First-principles data

gas-phase dissociative ionization e⁻ + InMe2(dmp) → InMe(dmp)⁺ + CH3 + 2 e⁻, dmp: 3-dimethylaminopropyl by CCSD(T)//ωB97X-D3(BJ) (remark: not checked against measurements) -> thermochemical threshold energy at 0 K 7.75 eV
Ta substituting for W in an isolated 2H-WSe₂ monolayer biaxially compressed by 2% by rev-vdW-DF2 (remark: depends on the cell's size; a carrier spreads over the cell; a lower bound, as the guest's own compounds aren't counted; not checked against measurements) -> formation energy when neutral (W-rich, with Ta from bcc Ta) -0.49 eV, formation energy when neutral (Se-rich, with Ta from bcc Ta) -1.94 eV